Calculated properties

When B(i)^{0} in NbC (space group I4/mmm) (C-rich chemical potentials, 32 atoms per supercell, biaxial ε_∥ = +1.6% in (001)) is calculated with PET-OMat-S (machine-learned potential), the formation energy is 2.43 eV.
We ran PBEsol on ordered HfSnTe1.5S0.5Se2 (space group P1) and found that its hole mass (harmonic mean over directions) is 0.719 m_e.
We ran PBE on a (001) slab of In (ca. 13 Å thick, outermost indium exchanged for silver) (remark: doubtful) and found that its work function is 4.16 eV.
We ran LDA+U on V(Co)^{0} in CoC2N2S2 (space group C2/m) (supercell of 28 atoms) and found that its net spin moment of the cell is 5.019 μB and its largest spin moment on one atom is 2.224 μB.
When Si(Ga) in AuGa (space group Pnma) (12.5% Si doping) is calculated with PW91 (remark: doubtful: the k-mesh, or the interpolation on it, may be too coarse), the density of states within about 0.4 eV of the Fermi level is 0.293 states/eV per atom.
We ran PBEsol on the (100) surface of PtPdGeSi (space group Pmn2_1) (3.6 Å thick film) and found that its mean distance to the nearest neighbour is 2.412 Å, its distance between the film's outermost nuclei is 2.883 Å and its shortest distance between two atoms is 2.370 Å.
We ran PBE+D3(BJ) on a 2D sheet of AgAlCl4 (space group C2/m) (thickness 1 layer) and found that its electron effective mass is 0.44 electron masses.
When a neutral Ge vacancy (site 3 of 7) in Ge7S2SeTe4 (space group Cm) (42-atom cell, from the pure elements) is calculated with PET-OMat-S (machine-learned potential), the formation energy is 0.29 eV.